## gaseous MnCp(CO)(NH3)⁻, quartet, in loosely held pieces, anion of: ammine(carbonyl)(cyclopentadienyl)manganese
ωB97X-D3(BJ) results
minimum Mn-C distance: 1.777 Å
Mn-N internuclear distance: 4.009 Å